{"formula": "the reaction cyclo[C(CHCH)CHCHCHCH]* → cyclo[C(CHCH)CCHCHCH]* + H* on Rh(211)", "xc": "harmonic transition-state theory on optB88-vdW//rev-vdW-DF2", "remark": "the same calculation in rev-vdW-DF2 missed its lab check on barriers", "log10 of the forward rate constant in s⁻¹ (200 °C)": 7.4, "log10 of the forward rate constant in s⁻¹ (300 °C)": 8.5, "log10 of the forward rate constant in s⁻¹ (400 °C)": 9.2, "log10 of the backward rate constant in s⁻¹ (300 °C, per site at unit coverages)": 7.1}
{"formula": "hexagonal hafnium", "sg": "P63/mmc, hexagonal", "case": "vacancy-trapped oxygen, O adjacent to 5 Hf, relative to the vacancy-free host and O2 gas", "xc": "RPBE on rescaled r2SCAN geometries", "remark": "not checked against measurements; a site further from the vacancy may bind it more", "solution energy (without zero-point energy) [eV]": -2.87, "solution energy (with zero-point energy from r2SCAN) [eV]": -2.84}
{"formula": "wurtzite aluminum nitride", "sg": "P63mc, hexagonal", "case": "germanium at the aluminum position, total magnetic moment 0 μB for q = +1 and 1 μB for q = 0", "xc": "HSE06 + one-dimensional multiphonon theory", "remark": "one charge is never the lowest (negative U); from an extrapolated curve; other routes probably dominate; near or past the s-wave limit, so it only shows fast capture; such values missed their lab check badly, and real capture can be far faster", "direct multiphonon capture cross-section at 300 K (electron capture at charge +1) [cm²]": 1e-14, "direct multiphonon capture cross-section at 150 K (electron capture at charge +1) [cm²]": 2.7e-15, "direct multiphonon capture cross-section at 450 K (electron capture at charge +1) [cm²]": 2.4e-14, "direct multiphonon capture coefficient at 300 K (electron capture at charge +1) [cm³/s]": 2.2e-07, "activation energy of the capture cross-section near 300 K (electron capture at charge +1) [eV]": 0.06}
{"formula": "h-boron nitride", "sg": "P63/mmc, hexagonal", "case": "platinum interstitial", "xc": "r2SCAN+rVV10 with HSE06 band edges", "remark": "a lower state may be missing", "lowest stable charge [e]": -2}
{"formula": "cubic BiNiZr", "sg": "F-43m, cubic", "xc": "r2SCAN + Boltzmann transport with electron-phonon scattering", "remark": "this method missed its lab check", "phonon-limited resistivity at 295 K [μΩ cm]": 52.9, "electron mean free path at 295 K, as ρλ over the phonon-limited resistivity [nm]": 2.43}
{"formula": "gas-phase DEA reaction MnBr(CO)2 + e⁻ → Mn(CO)2⁻ + Br", "xc": "PBE0-D3(BJ)//ωB97X-D3(BJ)", "remark": "not checked against measurements; a ground state's spin is unsure", "thermochemical threshold energy at 0 K [eV]": 2.86}
{"formula": "ZrAl3", "sg": "I4/mmm", "case": "(103) surface, outer planes as cut: Zr/Al/Al/Al at depths of 0.0/0.4/0.8/1.2 Å, axes: 4.0 × 4.0 × 17.3 Å", "xc": "RPBE//rev-vdW-DF2", "remark": "not checked against measurements", "work function [eV]": 3.46, "experiment": "ZrAl3 (phase not stated): work function 3.31 eV (1400 K, approximate)"}
{"formula": "reaction Sc(Me-amd)3(g) + 3 Al(CH3)3(g) → Al3Sc(s) + 3 CH3CHNCH3(g) + 9/2 C2H4(g) + 3 HCN(g) + 6 H2(g)", "case": "Me-amd: N,N'-dimethylacetamidinate", "xc": "ωB97M(2) with measured sublimation enthalpies and rev-vdW-DF2's formation energy of the solid", "remark": "the same calculation in ωB97M-V missed its lab check", "reaction enthalpy at 298 K [eV]": 11.69}
{"formula": "P substituting for one Si atom at a depth of 2.7 Å in Si-terminated IrSi(011)", "case": "indexed with b < a < c", "xc": "rev-vdW-DF2", "height of P above the clean surface's top atoms [Å]": -2.67, "displacement of P from the lattice site [Å]": 0.17, "distance from P to the nearest Ir [Å]": 2.32, "distance from P to the nearest Si [Å]": 2.77, "Bader charge of P [e]": 0.25, "largest displacement of a host atom [Å]": 0.24}
{"formula": "hydroxylated α-Al2O3(0001), with 15.3 bridging OH per nm²", "case": "F atom (in HF, which has no bond to the surface; bonded to H; accepting 2 H bonds from O, donating an H bond to O) of reacted F2 (split into F (on O) and HF (with H from the slab, with no bond to the surface)), coverage 0.73 per nm²", "xc": "r2SCAN ΔSCF on r2SCAN+rVV10 geometries", "remark": "not checked against measurements; other products may be lower", "core-level F 1s binding-energy shift (relative to F bonded to F in gaseous F2) [eV]": -7.02, "initial-state part of the F 1s shift (relative to F bonded to F in gaseous F2) [eV]": -5.31, "final-state (screening) part of the F 1s shift (relative to F bonded to F in gaseous F2) [eV]": -1.71}
{"formula": "the second transition state in the aqueous cleavage of the Si-O bond of Si(OSiH3)2F-OSiH3 (a cluster model of SiO2) by H2O2 (keeping its O-O bond)", "case": "3 further explicit waters, etchant at 1 mol/L, associative path; at this point: H transfer", "xc": "B3LYP-D4/C-PCM", "Si-O distance (bond to the leaving group) [Å]": 1.832, "magnitude of the imaginary frequency [cm-1]": 372}
{"formula": "gas-phase dissociative electron attachment e⁻ + HfCl2(NEt2) → HfCl2⁻ + NEt2", "xc": "B2GP-PLYP-D3(BJ)//ωB97X-D3(BJ)", "remark": "not checked against measurements", "thermochemical threshold energy at 0 K [eV]": 2.86}
{"formula": "hexagonal pentatitanium trisilicide", "sg": "P63/mcm, hexagonal", "case": "cobalt diffusion via vacancies, substitutional on the Ti site, paired with V_Ti", "xc": "r2SCAN", "remark": "this method missed its lab check", "activation energy of diffusion at a fixed vacancy concentration [eV]": 2.55}
{"formula": "gaseous ZrF⁺", "case": "triplet, cation of: zirconium monofluoride", "xc": "ωB97M-V//ωB97X-D3(BJ)", "remark": "the singlet is spin-contaminated, so the true gap is probably about twice this", "electronic energy of the singlet relative to the triplet [eV]": 0.16}
{"formula": "amorphous In-Ga-Zn oxide (In:Ga:Zn = 4:2:3)", "case": "O atom (neighbours Ga at 1.82 Å (which has 4 O), Zn at 1.99 Å (5 O), In at 2.08 Å (6 O); 3.38 Å from the defect) at an O vacancy (charge 0; the missing O was bonded to 1 In and 2 Ga; nearest metals Ga at 1.5 Å, In at 1.7 Å, Ga at 2.9 Å, In at 3.0 Å and Zn at 3.2 Å)", "xc": "HSE06 ΔSCF on r2SCAN geometries", "remark": "not checked against measurements; a learned potential made the glass", "core-level O 1s binding-energy shift (relative to its element's mean in the defect-free film) [eV]": -0.24}
{"formula": "formation of the NH2CH⁺/H⁻ ion pair in electron collisions with free CH2NH2 molecules", "case": "parent molecule: aminomethyl radical", "xc": "B2GP-PLYP-D3(BJ)//ωB97X-D3(BJ)", "remark": "not checked against measurements", "thermochemical threshold energy at 0 K [eV]": 10.72}